Simulation summary

Task: estimate the mTASK result for Al2AsB2N3 (Pmm2).
Answer: density of states within about 0.2 eV of the Fermi level 0.155 states/eV per atom

Task: estimate the LDA result for MgSn2HgS4 (P2/m).
Answer: density of states within about 0.2 eV of the Fermi level 0.204 states/eV per atom

Task: estimate the LAK result for GeNbNi (P-62m).
Answer: density of states within about 0.2 eV of the Fermi level 0.751 states/eV per atom and energy relative to the P4/nmm structure 29.01 meV/atom

Task: estimate the WC result for C5V3W2 (P-6m2).
Answer: density of states within about 0.2 eV of the Fermi level 0.717 states/eV per atom

Task: estimate the AM05 result for AgCu7 (P4/mmm).
Answer: density of states within about 0.2 eV of the Fermi level 0.293 states/eV per atom

Task: estimate the PBEsol result for Ta7Ti (P4/mmm) (on the lattice of TiMo7).
Answer: density of states within about 0.2 eV of the Fermi level 1.335 states/eV per atom

Q: What does MS0 give for CuGaO6W2 (R3) (+0.8% biaxial strain in the (0001) plane)?
A: The density of states within about 0.2 eV of the Fermi level is 0.528 states/eV per atom.

Q: What does LDA give for BaCaSb (P4/nmm) (remark: doubtful: the average over energy may be far from the value at the Fermi level itself, and can even change the other way)?
A: The density of states within about 0.2 eV of the Fermi level is 1.606 states/eV per atom.

Q: What does LDA give for GaTi5 (Cmmm)?
A: The density of states within about 0.2 eV of the Fermi level is 1.275 states/eV per atom.

Q: What does r²SCAN give for Pt2SSe5Ta (P3m1) (at 3 GPa)?
A: The density of states within about 0.2 eV of the Fermi level is 0.281 states/eV per atom.

Q: What does rVV10 give for Al4As3BN2 (I-4m2)?
A: The density of states within about 0.2 eV of the Fermi level is 0.205 states/eV per atom.

Q: What does PBEsol give for RuCuBi2O6 (R3) (at 2 GPa) (remark: not the ground state; doubtful)?
A: The density of states within about 0.2 eV of the Fermi level is 0.466 states/eV per atom and the largest spin moment on one atom is 1.109 μB.

Task: estimate the HSE06 result for AgSrZn (Imm2).
Answer: density of states within about 0.2 eV of the Fermi level 0.485 states/eV per atom

Task: estimate the HSE06 result for Ba2Zn4Al2SiGe (Amm2) (-2.25% uniaxial strain along [001], other dimensions held).
Answer: density of states within about 0.2 eV of the Fermi level 0.314 states/eV per atom

Q: What does HSE06 give for AlCSc2Ti (P4/mmm)?
A: The density of states within about 0.2 eV of the Fermi level is 0.360 states/eV per atom.

Q: What does r²SCAN give for CaYIr4 (F-43m)?
A: The density of states within about 0.2 eV of the Fermi level is 0.858 states/eV per atom, the Drude plasma energy (mean over directions) is 3.486 eV and the resistivity times mean free path, ρλ (mean over directions) is 13.39 10⁻¹⁶ Ω m².